DFT results

TiSn (space group P6_3/mmc), lattice parameters set to TiGe values; HSE06; density of states within about 0.2 eV of the Fermi level: 0.297 states/eV per atom; mean Fermi velocity: 4.592 10⁵ m/s
FePd2Cu (space group P4/mmm), +1.5% strain along the [001] axis, no transverse cell relaxation; PBEsol+SOC; density of states within about 0.2 eV of the Fermi level: 0.722 states/eV per atom; largest spin moment on one atom: 3.028 μB; largest orbital moment on one atom, in size: 0.075 μB